Q: What does r2SCAN+rVV10 give for the etch step *HfF5 + *O + HF(g) + H2O(g) → *HfF5-F + *O-H + H2O(g) (HF splitting its H-F bond over HfF5 and O, with H2O as the proton's relay) on amorphous HfO2 (6.7 F nm⁻²) (at a site where one Hf atom starts bonded to F at 1.89, F at 2.06, F at 2.09, F at 2.15, F at 2.16, O at 1.96 Å, 1.19 nm² cell) (remark: one patch of a glass that a learned potential made; one site of one small amorphous model; the saddle may be that of another motion; the surface is metastable, as it has a lower form)?
A: The Bader atomic charge of the reacting hafnium atom in the transition-state structure is 2.86 e and the Bader atomic charge of the reacting fluorine atom in the transition-state structure is -0.77 e.

Task: estimate the HSE06 on r2SCAN geometries result for a Ga atom (neighbours O at 1.83, 1.84, 1.86 and 1.86 Å; nearest metal Ga at 2.93 Å; 4.06 Å from the defect) at an O vacancy (charge +1; the missing O was bonded to 3 Ga; nearest metals Ga at 1.9 Å, Ga at 2.4 Å, Ga at 3.0 Å, Ga at 3.2 Å and Ga at 3.7 Å) in Ga2O3 (amorphous) (remark: a learned potential made the glass; this form is never the stable one in HSE06).
Answer: integrated s spin density within the atom's PAW sphere 0.002 electrons, np↑ − np↓ within the atomic PAW sphere 0.003 electrons and atomic d spin population ρd within the PAW radius 0.001 electrons

Task: estimate the r2SCAN with semicore states result for a Zn atom (bonded to 5 O at 1.98 to 2.43 Å) in amorphous InGaZnO4 generated with a cooling rate of 270 K/ps (defect-free, quenched sample 8) (remark: such values missed their lab check; a learned potential made the glass).
Answer: nuclear quadrupole coupling constant C_Q of ⁶⁷Zn 23.4 MHz

Q: What does r2SCAN+rVV10 give for the reaction Al(OCH3)* + CH3OH(g) → Al(OCH3)2* + H* (on O) at a top Al atom (originally bonded to 3 O) on bare α-Al2O3(0001) (1.37 nm² cell) (remark: not checked against measurements)?
A: The reaction energy for uptake of the ligand is -2.53 eV.